- ordered Sr0.25Ca0.75Ge [Cm, No. 8], -2% [100] uniaxial strain: DFT-PBEsol density of states within about 0.2 eV of the Fermi energy 0.431 states/eV per atom, strain energy Es 2.586 meV atom⁻¹, σ (uniaxial, tension positive) -1.683 GPa
- TaLuS4 [C2/c, No. 15], +1.5% axial strain along [001] at fixed cross-section: DFT-PBEsol strain energy Es 2.360 meV atom⁻¹, σ (uniaxial, tension positive) 2.464 GPa